Compound & Symmetry & System & Theory & Remark & Maximum long-time d-shell magnetic moment in the paramagnetic phase [Bohr magnetons] & Maximum equal-time d-shell moment [Bohr magnetons] \\
\hline
MnPt$_{2}$Al & Cmmm, No. 65 & +3% biaxial strain in the (010) plane, other dimensions held & PBEsol+DMFT & not the ground state & 3.863 & 3.967 \\